Computed values

SiO2 [P6222] by DFT-r2SCAN -> energy relative to the P41212 structure 2.03 meV/atom